First-principles data

We ran r2SCAN+U on CsNpI4 (C2/c) and found that its band centre from the valence band top (filled shells, I 5p) is -1.68 eV.

We ran r2SCAN+rVV10 on NaScGeTe3 (P21/m) and found that its band centre from the valence band top (filled shells, Te 5s) is -11.00 eV, its electrons per atom (filled shells, Te 5p) is 4.6 and its band centre from the valence band top (filled shells, Te 5p) is -2.48 eV.